Simulation summary

## ZnCu2MgO4 (space group #25), Pmm2 order with 33% unlike pairs
r2SCAN-L results
remark: doubtful: it includes the strain energy of another functional's geometry
energy relative to the Pmm2 order with 100% unlike pairs: 47.88 meV/atom